Calculated properties

the gas-phase dissociative electron attachment e⁻ + Zr(OMe) → Zr⁻ + OCH3 by ωB97M-V//ωB97X-D3(BJ) (remark: not checked against measurements; an atom's spin-orbit lowering may be too small) -> thermodynamic threshold energy at 0 K 4.44 eV